{"compound": "bare Re(0001)", "system": "ordered monolayer of the thiol C18H38S (R-SH → RS* + ½ H2, R = octadecyl), 3.81 molecules per nm², 1 per cell", "method": "BEEF-vdW on rev-vdW-DF2 geometries", "remark": "not checked against measurements", "energy change per molecule on reaction of the gas with the uncoated surface (negative if energy is released) [eV]": -2.97, "WF of the uncoated surface [eV]": 5.23}
{"compound": "bare Cu(110) surface", "system": "ordered monolayer of the thiol C4H10S (R-SH → RS* + ½ H2, R = butyl), grafting density 5.58 molecules/nm², 1 per simulation cell", "method": "r²SCAN+rVV10 on rev-vdW-DF2 geometries", "remark": "not checked against measurements; without the metal adatoms that real thiolates bind; a thicker slab binds a little more weakly", "energy change per molecule on reaction of the gas with the uncoated surface (negative if energy is released) [eV]": -1.98}
{"compound": "pristine AlN(101̄0)", "system": "ordered monolayer of the sulfonic acid C4H10O3S (R-SO3H → RSO3* + H*, R = butyl, H* on a surface anion), grafting density 3.24 molecules/nm², 1 per simulation cell", "method": "BEEF-vdW on rev-vdW-DF2 geometries", "remark": "not checked against measurements", "energy change per molecule on reaction of the gas with the uncoated surface (negative if energy is released) [eV]": -4.93}
{"compound": "4H-SiC(0001), with one OH on each top Si atom", "system": "ordered monolayer of the silanetriol C6H7F9O3Si (O-H* + R-Si(OH)3 → O-Si(OH)2R* + H2O, R = 1H,1H,2H,2H-perfluorohexyl), 3.05 molecules per nm², 1 per cell", "method": "BEEF-vdW on rev-vdW-DF2 geometries", "remark": "not checked against measurements; on the hexagonally stacked one of this polytype's two terraces; the silanes aren't cross-linked", "energy change per molecule on reaction of the gas with the uncoated surface (negative if energy is released) [eV]": -0.69}
{"compound": "hydroxylated wurtzite ZnO(0001), with 5.6 bridging OH per nm²", "system": "ordered monolayer of the aminosilane C22H49NSi (O-H* + R-SiMe2(NMe2) → O-SiMe2R* + HNMe2, R = octadecyl), grafting density 2.22 molecules/nm², 2 per simulation cell", "method": "r²SCAN+rVV10 on rev-vdW-DF2 geometries", "remark": "not checked against measurements; the polar slab has an unscreened field", "energy change per molecule on reaction of the gas with the uncoated surface (negative if energy is released) [eV]": -2.20}
{"compound": "bare Al(111) surface", "system": "ordered monolayer of the thiol C4H10S (R-SH → RS* + ½ H2, R = butyl), grafting density 4.84 molecules/nm², 1 per simulation cell", "method": "BEEF-vdW on rev-vdW-DF2 geometries", "remark": "not checked against measurements; a thicker slab binds a little more weakly", "energy change per molecule on reaction of the gas with the uncoated surface (negative if energy is released) [eV]": -1.16}
{"compound": "pristine RuAl(110)", "system": "ordered monolayer of the thiol C11H24S (R-SH → RS* + ½ H2, R = undecyl), grafting density 3.99 molecules/nm², 1 per simulation cell", "method": "optB88-vdW on rev-vdW-DF2 geometries", "remark": "not checked against measurements; r2SCAN+rVV10's magnetism here may be an artefact", "energy change per molecule on reaction of the gas with the uncoated surface (negative if energy is released) [eV]": -3.30}
{"compound": "bare Rh(111) surface", "system": "ordered monolayer of the phosphonic acid C4H11O3P (R-PO(OH)2 → RPO3H* + ½ H2, R = butyl), grafting density 4.6 molecules/nm², 2 per simulation cell", "method": "r²SCAN+rVV10 on rev-vdW-DF2 geometries", "remark": "not checked against measurements", "energy change per molecule on reaction of the gas with the uncoated surface (negative if energy is released) [eV]": -2.00, "WF of the uncoated surface [eV]": 5.25}
{"compound": "rutile GeO₂, clean (110) surface", "system": "ordered monolayer of the thiol C10H5F17S (R-SH → RS* + H*, R = 1H,1H,2H,2H-perfluorodecyl, H* on a surface anion), grafting density 2.24 molecules/nm², 2 per simulation cell", "method": "BEEF-vdW on rev-vdW-DF2 geometries", "remark": "not checked against measurements; sensitive to the slab's thickness", "energy change per molecule on reaction of the gas with the uncoated surface (negative if energy is released) [eV]": -1.92}
{"compound": "bare Au(111) surface", "system": "ordered monolayer of the phosphonic acid C11H23O3P (R-PO(OH)2 → RPO3H* + ½ H2, R = undec-10-enyl), grafting density 4.58 molecules/nm², 1 per simulation cell", "method": "r²SCAN+rVV10 on rev-vdW-DF2 geometries", "remark": "not checked against measurements; without the herringbone reconstruction", "energy change per molecule on reaction of the gas with the uncoated surface (negative if energy is released) [eV]": -1.44, "WF of the uncoated surface [eV]": 5.25}
{"compound": "bare GaN(10-10)", "system": "ordered monolayer of the sulfonic acid C12H26O3S (R-SO3H → RSO3* + H*, R = dodecyl, H* on a surface anion), 2.43 molecules per nm², 2 per cell", "method": "BEEF-vdW on rev-vdW-DF2 geometries", "remark": "not checked against measurements", "energy change per molecule on reaction of the gas with the uncoated surface (negative if energy is released) [eV]": -4.27}
{"compound": "uncovered β-Ga₂O₃ (010) surface", "system": "ordered monolayer of the amine C8H19N (R-NH2 → RNH2*, R = octyl), grafting density 4.37 molecules/nm², 3 per simulation cell", "method": "optB88-vdW on rev-vdW-DF2 geometries", "remark": "not checked against measurements; the uncoated surface has a lower, rebuilt form; includes a rearrangement of the surface", "energy change per molecule on reaction of the gas with the uncoated surface (negative if energy is released) [eV]": -2.50}
{"compound": "bare Pd(111) surface", "system": "ordered monolayer of the carboxylic acid C5H10O2 (R-COOH → RCOO* + ½ H2, R = butyl), grafting density 4.36 molecules/nm², 2 per simulation cell", "method": "BEEF-vdW on rev-vdW-DF2 geometries", "remark": "not checked against measurements; r2SCAN+rVV10's magnetism here may be an artefact", "energy change per molecule on reaction of the gas with the uncoated surface (negative if energy is released) [eV]": -0.20, "WF of the uncoated surface [eV]": 5.47}
{"compound": "bare Ti(0001) surface", "system": "ordered monolayer of the phosphonic acid C8H19O3P (R-PO(OH)2 → RPO3H* + ½ H2, R = octyl), grafting density 3.37 molecules/nm², 1 per simulation cell", "method": "rev-vdW-DF2", "remark": "not checked against measurements; r2SCAN+rVV10's magnetism here may be an artefact; a packing that reacted further is lower, so the layer may not last; without spin, though the layer may be magnetic", "energy change per molecule on reaction of the gas with the uncoated surface (negative if energy is released) [eV]": -4.46, "area-normalised energy of reaction between the uncoated substrate and the vapour (negative when exothermic) [eV/nm²]": -15.0}
{"compound": "pristine NiAl(110)", "system": "ordered monolayer of the phosphonic acid C11H25O4P (R-PO(OH)2 → RPO3H* + ½ H2, R = 11-hydroxyundecyl), grafting density 3.46 molecules/nm², 2 per simulation cell", "method": "rev-vdW-DF2", "remark": "not checked against measurements", "energy change per molecule on reaction of the gas with the uncoated surface (negative if energy is released) [eV]": -3.14, "area-normalised energy of reaction between the uncoated substrate and the vapour (negative when exothermic) [eV/nm²]": -10.9, "WF of the uncoated surface [eV]": 4.92}
{"compound": "uncoated hexagonal La₂O₃ (0001)", "system": "ordered monolayer of the thiol C8H18S (R-SH → RS* + H*, R = octyl, H* on a surface anion), grafting density 4.99 molecules/nm², 2 per simulation cell", "method": "BEEF-vdW on rev-vdW-DF2 geometries", "remark": "not checked against measurements; includes a rearrangement of the surface", "energy change per molecule on reaction of the gas with the uncoated surface (negative if energy is released) [eV]": -0.72}